First-principles data

When Sc2InAlN4 [Pmmm, No. 47] (under 15 GPa) is calculated with DFT-HSE06, the theoretical bandgap is 1.94 eV. When RuWCN [P6_3mc, No. 186] is calculated with DFT-r2SCAN, the theoretical bandgap is 0.00 eV. When GeSi5N8 [Pm] (+3% biaxial strain in the (001) plane) is calculated with HSE06@PBE, the theoretical bandgap is 5.01 eV. We ran HSE06@PBE on SnSi2O6 [C222, No. 21] and found that its theoretical bandgap is 5.15 eV. We ran PBE0 on Cs2PbSnBr6 [P4/mmm, No. 123] (+2.4% biaxial strain parallel to (110)) and found that its theoretical bandgap is 2.50 eV. When CdZnTe2 [R3m, No. 160] (-1% biaxial strain parallel to (0001)) is calculated with HSE06@PBE, the theoretical bandgap is 1.35 eV. We ran PBE0@PBE on LiAgIn2S4 [I-4] and found that its theoretical bandgap is 3.04 eV. When BeO [F-43m] is calculated with PBE0, the theoretical bandgap is 9.39 eV. In the lab, BeO (P63mc) shows a band gap of 10.6 eV.